First-principles data

hybrid DFT (HSE06) run on Li2O (space group Pnma), -0.75% uniaxial strain along [001] (remark: doubtful: the differences between the cells may be largely numerical noise or rounding) finished: effective mass of electrons = 0.77 mₑ
DFT (LDA) run on CaAl₂S₄ (space group I422), +1.6% [100] uniaxial strain, lateral dimensions fixed finished: effective mass of electrons = 0.49 mₑ